Simulation summary

indium aluminum fluoride (InAl2F9) in P321, No. 150
functional: r2SCAN meta-GGA
n(In 5s) per atom summed over filled states: 0.4
occupied In 5s band centre relative to the VBM: -4.75 eV
n(In 5p) per atom summed over filled states: 0.5
occupied In 5p band centre relative to the VBM: -2.90 eV
n(Al 3p) per atom summed over filled states: 0.5
occupied Al 3p band centre relative to the VBM: -3.20 eV

Y-Rh-Sn compound YRh3Sn2 in P6mm, No. 183
functional: r2SCAN meta-GGA
absorption cross section per unit volume of a small sphere in water from 400 to 700 nm: 18 μm²/μm³
absorption cross section per unit volume of a small sphere in water from 700 to 1350 nm: 4.0 μm²/μm³

Sr-Rh-Pd-Bi compound SrRhPdBi2 in P21/m, No. 11
functional: r²SCAN+rVV10
free-carrier plasma energy without interband screening: 3.99 eV
smallest principal value of unscreened ħω_p: 1.65 eV
energy of the lowest plasmon mode: 11.04 eV
−Re(ε)/Im(ε) at a wavelength of 633 nm: 0.37
solar absorptance at zero transmittance: 42 %
daylight transmission at 10 nm thickness: 41 %

gold bismuth antimonide (Au2Bi2Sb) in R-3m, No. 166
functional: r²SCAN+rVV10
shear modulus: 17.2 GPa
modulus of elasticity in tension: 48.2 GPa
negative ratio of transverse to axial strain: 0.40
mass density: 12.1 g/cm³
B: 81.0 GPa
A^U: 16

IrPdPt3 in P-1
functional: r2SCAN meta-GGA
formation energy per atom: 0.03 eV atom⁻¹

C1 La4 Sb1 Sn1 in Cmcm, No. 63
functional: r2SCAN meta-GGA
occupied Sb 5p band center relative to the Fermi level: -2.59 eV

In1 Ir2 Rh1 Sn2 Y3 in Amm2, No. 38
functional: r2SCAN meta-GGA
imaginary part of the dielectric constant due to interband transitions at 3 eV: 14
imaginary part of the dielectric constant due to interband transitions at 5 eV: 9.5

lanthanum nitride (La2N) in P-3m1, No. 164
functional: r²SCAN+rVV10
free-carrier plasma frequency: 2.43 eV
v_F,rms: 2.71 ×10⁵ m/s
interconnect figure of merit ρλ: 23.9 ×10⁻¹⁶ Ω m²
smallest principal plasma frequency: 2.02 eV
maximum plasma energy ħω_p: 2.61 eV
product of resistivity and electron mean free path along the most favourable axis: 20.8 ×10⁻¹⁶ Ω m²